First-principles data

1. SnAsO₄F (Pnma), mobile electrons: HSE06 with spin–orbit coupling (PF/τ)_max (300 K) 2.6 ×10¹⁰ W/(m K² s), (PF/τ)_max (600 K) 7.2 ×10¹⁰ W/(m K² s), (PF/τ)_max (900 K) 13 ×10¹⁰ W/(m K² s)